DFT results

| Compound | Symmetry | Case | Theory | Remark | Result |
|---|---|---|---|---|---|
| orthorhombic titanium disilicide | Fddd | In(i) migration, axes a < b < c | optB86b-vdW on r2SCAN geometries | not checked against measurements | diffusion barrier along [10-1] 1.51 eV; migration barrier in all three dimensions 1.55 eV; solution energy at the highest saddle point, relative to bulk In 5.35 eV |
| freestanding (001)-oriented HfO2 thin film 6 cation layers thick, cut from the ferroelectric orthorhombic Pca2_1 phase | - | polar axis c, 1×2 cell, with 2 × (OH⁻ added on the positive face and H⁺ added on the negative face), doped with 1 Ta for Hf and 1 N for O per 52 Å² cell, dopants in the outermost cation layer at the polarization's negative face | PBEsol on r2SCAN+rVV10 geometries | the same calculation in r2SCAN+rVV10 missed its lab check; includes a lasting rearrangement of the host | segregation energy from the film's middle (negative if favorable) -1.142 eV per Ta |
| *BHN(C(CH3)(NCH3))(CH3) → *BN(C(CH3)(NCH3))(CH3) + *H over Ru(10-15) | - | - | harmonic transition-state theory on RPBE//rev-vdW-DF2 | a bond is so stretched that an adsorbate may be little more than its pieces | log10 k_fwd (s⁻¹) at 200 °C 9.1; log10 k_fwd (s⁻¹) at 300 °C 9.7; log10 k_fwd (s⁻¹) at 400 °C 10.1 |
| InGaZnO4 | P2/m | F on O's site next to N on O's site, with its cations ordered, in its lowest form at each charge | hybrid DFT (HSE06) | the pair may not be bound; the supercell may bias an open shell's anisotropy; not checked against measurements | biaxial strain coefficient of the formation energy ((001) plane, tensile strain positive) in charge state +3, Fermi energy at the valence-band maximum 107 meV/%; slope of defect formation energy vs. tensile strain, uniaxial stress along [100], charge +3, Fermi level at the valence band edge 5 meV/% |
| hexafluorobutadiene adsorbed on dried amorphous SiO2, with strained, exposed Si and 1.4 free OH per nm² | - | coverage 0.69 per nm², intact | rev-vdW-DF2//r2SCAN+rVV10 | the same calculation in r2SCAN+rVV10 missed its lab check; one small patch, and a learned potential made the glass; the surface is metastable, as it has a lower form; at best metastable, as a reacted form is lower in r2SCAN+rVV10 | binding energy to the surface (negative if bound) -0.45 eV |
| Au_4 on unpassivated Si(100) p(2×2) (buckled-dimer reconstruction) | - | lowest form found, unreacted with the surface | DFT-PBEsol | the same calculation in r2SCAN+rVV10 missed its lab check; may include a change of the surface itself; rests on an intact structure that is metastable against reacting with the surface | cluster binding energy per atom vs. separated adatoms on the surface (positive = bound) 0.10 eV; detachment energy of one atom to an isolated adatom 0.37 eV |
| α-aluminum(III) oxide | R-3c | oxygen-site carbon, charge -2 | DFT (r2SCAN) | - | smallest eigenvalue of the on-site force-constant matrix of C 16.9 eV/Å²; on-site force constant of C along the intermediate principal axis 36.5 eV/Å²; C self-force constant along the stiffest principal axis 45.9 eV/Å² |
| a free-standing (101) film of 8 cation layers cut from polar orthorhombic (Pca21) ZrO2 | - | polar axis c, at +1.5% biaxial strain, bare | one-shot HSE06 on r2SCAN+rVV10 orbitals and geometries | this method missed its lab check; it may have no barrier to the lower form; only metastable; the k-mesh can miss a band edge | ionization energy from the bulk VBM at the positive polar surface 6.61 eV; E_vac − E_VBM(bulk) at the negative polar surface 7.87 eV |
| pristine molybdenum (110) substrate | - | C atom (in C2H5N; bonded to 2 H and N, and to 3 Mo of the surface) of the adsorbed product of the step NMe2* → MeN=CH2* + H* (earlier: NMe2 is adsorbed alone), coverage 0.89 per nm² | RPBE ΔSCF on r2SCAN+rVV10 geometries | not checked against measurements; the product may have lower forms | core-level C 1s binding-energy shift (relative to C bonded to 3 H and N in gaseous HNMe2, after adding the adsorbate-free surface's work function) -1.96 eV |
| the gas-phase dissociation AlMe(NiPr2)⁺ → AlMe⁺ + NiPr2 | - | - | ωB97M-V//ωB97X-D3(BJ) | not checked against measurements | 0 K dissociation energy 4.56 eV |
| ordered inverse spinel dizinc stannate | P4_122 | zinc-site boron, on the 4a site with 6 O neighbours at a mean 2.13 Å, with the pure elements as reservoirs | rev-vdW-DF2 with HSE06 band edges | not checked against measurements | formation energy with the Fermi level at midgap -1.73 eV; most stable charge state with the Fermi level at midgap 1 e |
| gas-phase dissociative ionization e⁻ + MgCl(NHMe) → Mg(NHMe)⁺ + Cl + 2 e⁻ | - | - | PBE0-D3(BJ)//ωB97X-D3(BJ) | not checked against measurements | thermodynamic energy threshold E_thr at 0 K 11.82 eV |
| C | Fd-3m | Sn on C's site | DFT (r2SCAN) | - | d_NN(Sn–C) at q = 0 1.87 Å; off-center displacement of Sn (charge state 0) 0.01 Å |
| gas-phase dissociative ionization e⁻ + TaCl4(OMe) → TaCl3(OMe) + Cl⁺ + 2 e⁻ | - | - | PBE0-D3(BJ)//ωB97X-D3(BJ) | not checked against measurements | thermodynamic energy threshold E_thr at 0 K 16.88 eV |
| antiparallel bilayer of CdI2-type PbCl2 on InSe midway between AbbA BaC and AbbA CbA stacking | - | sites lettered from the bottom, anions in capitals, strained to a common lattice | HSE06-D3(BJ) on r2SCAN+rVV10 geometries | not checked against measurements | out-of-plane potential difference (top minus bottom, in vacuum) 56.4 mV |
| gas-phase reaction AlBrCl2 → AlCl2 + Br | - | - | a collision-limit estimate on ωB97M(2)//PBE0-D3(BJ) with Lindemann falloff | not checked against measurements | log10 of the upper-bound rate coefficient in s⁻¹ (300 °C, 100 Pa N2 buffer gas) -23.8 |
| aqueous cleavage of the Si-H bond of Si(SiH3)(NH2)(OH)-H (a cluster model of silicon with nitrogen) by F⁻ | - | 3 further explicit waters, etchant at 1 mol/L, associative path | ωB97M-V/C-PCM//B3LYP-D4 | this method missed its lab check | Gibbs free energy barrier at 25 °C (largest rise from the reactants or any preceding minimum) 67.2 kJ mol⁻¹; per-bond log10 TST rate (rate in s⁻¹) for 1 M etchant at T = 25 °C 1.0 |
| tetragonal copper dialuminide | I4/mcm | aluminum-site iridium | LAK + defect scattering theory | not checked against measurements | average residual resistivity per at.% over crystal directions, dilute limit 13.8 μΩ cm per at.% |
| SiO2 on (001) silicon (model 3) | - | O atom (bonded to 2 Si at 1.62 to 1.68 Å with an angle of 118°; 3.7 Å from the defect's centre; 0.5 Å into the Si from the interface) at a Si dangling bond (backed by three Si, a centre of the Pb family) with added F (charge 0; 0.5 Å into the Si from the interface) in a stack | hybrid DFT (HSE06) | one small model of the interface | ground-state O partial charge from intrinsic atomic orbitals -0.88 e |
| gaseous Ir(hfac)(C2H4)⁺ | - | doublet, cation of: (ethylene)(hexafluoroacetylacetonato)iridium | ωB97X-D3(BJ) | - | zero-point vibrational energy (ZPVE) 3.368 eV |
| W(110) slab, initially bare, with F surface coverage of 28.3 atoms per square nanometre | - | removal of one surface atom as WF6(g), 0.85 nm² cell | rev-vdW-DF2//r2SCAN+rVV10 | not checked against measurements; a rebuilt layer, which a real surface needn't reach; an upper bound | removal energy at the easiest site found, with any ligands taken from the surface 0.10 eV |
| one Rh adatom on free-standing graphene with an alternating N,O rim-substituted divacancy (4 substituted sites) | - | - | rev-vdW-DF2 on r2SCAN+rVV10 geometries | not checked against measurements; leaving the opening costs more | penetration barrier through the sheet from the most stable site 1.56 eV |
| two-atom system of uncharged C and Pb in free space | - | lowest electronic state found, spin-unrestricted | scalar-relativistic r2SCAN | - | net number of unpaired spins at a separation of 0.5 Å 0.00; net number of unpaired spins at a separation of 0.6 Å 0.00; net number of unpaired spins at a separation of 0.7 Å 0.00; net number of unpaired spins at a separation of 0.8 Å 0.00; net number of unpaired spins at a separation of 0.9 Å 0.00; net number of unpaired spins at a separation of 1 Å 0.00 |
| two-atom system of uncharged Cd and Sn in free space | - | lowest electronic state found, head-on collision, by centre-of-mass energy | scalar-relativistic ωB97M-V | not checked against measurements | closest-approach distance at 1000 eV 0.721 Å; closest-approach distance at 3000 eV 0.521 Å |